Simulation summary

When MnSiF₆ [P3̄1c] (element: Mn) is calculated with PBEsol+U+V, the average linear-response Hubbard U is 6.24 eV, the mean linear-response V (metal–ligand) is 1.33 eV and the d character of the VBM (PBEsol+U+V) is 45 %.
We ran PBEsol+U+V on Rb₃CoF₆ [C2/m] (element: Co) and found that its average linear-response Hubbard U is 5.42 eV, its mean linear-response V (metal–ligand) is 1.54 eV and its d character of the VBM (PBEsol+U+V) is 20 %.
We ran PBEsol+U+V on Cs₂Co₂O₅ [C2/c] (element: Co) and found that its average linear-response Hubbard U is 7.56 eV, its mean linear-response V (metal–ligand) is 1.75 eV and its d character of the VBM (PBEsol+U+V) is 10 %.
When RbFe₃O₆ [P6₃/m] (element: Fe) is calculated with PBEsol+U+V, the average linear-response Hubbard U is 6.66 eV, the mean linear-response V (metal–ligand) is 1.16 eV and the d character of the VBM (PBEsol+U+V) is 16 %.
When Zn2Fe3O6 [C2/m] (element: Fe) is calculated with PBEsol+U+V, the average linear-response Hubbard U is 6.27 eV, the mean linear-response V (metal–ligand) is 0.81 eV and the d character of the VBM (PBEsol+U+V) is 13 %.
When Cu₂(CO₃)Br₂ [C2] (element: Cu) is calculated with PBEsol+U+V, the average linear-response Hubbard U is 8.61 eV, the mean linear-response V (metal–ligand) is 0.71 eV and the d character of the VBM (PBEsol+U+V) is 3 %.
We ran PBEsol+U+V on FeF₃ [R32] (element: Fe) and found that its average linear-response Hubbard U is 5.87 eV, its mean linear-response V (metal–ligand) is 1.34 eV and its d character of the VBM (PBEsol+U+V) is 12 %.
We ran PBEsol+U+V on alpha-NaFeO2 [R-3m] (element: Fe) and found that its average linear-response Hubbard U is 5.56 eV, its mean linear-response V (metal–ligand) is 0.84 eV and its d character of the VBM (PBEsol+U+V) is 14 %.
When KMnCl3 [Pnma] (element: Mn) is calculated with PBEsol+U+V, the average linear-response Hubbard U is 4.91 eV, the mean linear-response V (metal–ligand) is 0.00 eV and the d character of the VBM (PBEsol+U+V) is 19 %.
We ran PBEsol+U+V on Ba3Nb4O12 [P4/mmm] (element: Nb) and found that its average linear-response Hubbard U is 5.20 eV and its mean linear-response V (metal–ligand) is 1.73 eV.
We ran PBEsol+U+V on MnCrO4 [Cmmm] (element: Cr) and found that its average linear-response Hubbard U is 7.74 eV, its mean linear-response V (metal–ligand) is 1.57 eV and its d character of the VBM (PBEsol+U+V) is 6 %.
When Fe₃O₄ [Imma] (element: Fe) is calculated with PBEsol+U+V, the average linear-response Hubbard U is 6.56 eV, the mean linear-response V (metal–ligand) is 1.03 eV and the d character of the VBM (PBEsol+U+V) is 26 %.
We ran PBEsol+U+V on Li₇VF₉ [Cm] (element: V) and found that its average linear-response Hubbard U is 5.79 eV, its mean linear-response V (metal–ligand) is 1.28 eV and its d character of the VBM (PBEsol+U+V) is 82 %.
We ran PBEsol+U+V on Li₂Mn₃CuAs₃ [Pmmn] (element: Mn) and found that its average linear-response Hubbard U is 5.45 eV, its mean linear-response V (metal–ligand) is 0.28 eV and its d character of the VBM (PBEsol+U+V) is 38 %.
We ran PBEsol+U+V on γ-MnO₂ [C2/m] (element: Mn) and found that its average linear-response Hubbard U is 7.73 eV, its mean linear-response V (metal–ligand) is 1.39 eV and its d character of the VBM (PBEsol+U+V) is 5 %.
We ran PBEsol+U+V on LiCuFeF6 [P2] (element: Cu) and found that its average linear-response Hubbard U is 8.81 eV, its mean linear-response V (metal–ligand) is 0.94 eV and its d character of the VBM (PBEsol+U+V) is 25 %.